{"compound": "hexagonal Co", "space_group": "#194", "system": "free-standing (0001) nanofilm (thickness 1.19 nm), 6-atomic-layer slab, ordered N adsorption on the top side at a coverage of 9.6 × 10¹⁴ atoms/cm², conduction along [1-100] at 300 K", "method": "RPBE on rescaled PBEsol geometries", "remark": "not checked against measurements", "G_ball/W [G₀/nm]": 14.6, "specific ballistic conductance Gb/A [×10¹⁵ S/m²]": 0.927, "ballistic G/A as a fraction of the bulk value": 0.895, "σ/σ_bulk (same constant τ)": 0.645, "majority-spin fraction of the ballistic conductance [%]": 44}